r²SCAN gives the (11-20) face of CrAlF6 (chromium aluminum fluoride) (R-3) (5.0 Å thick) an electron affinity of 6.36 eV.

r²SCAN gives the (11-20) face of Tl2MnSnCl6 (thallium manganese tin chloride) (R-3) (14.8 Å thick) (remark: not the ground state) a mean nearest-neighbour distance of 2.632 angstrom, a film thickness measured between the outermost atomic centers of 13.73 angstrom and a shortest interatomic distance d_min of 2.344 angstrom.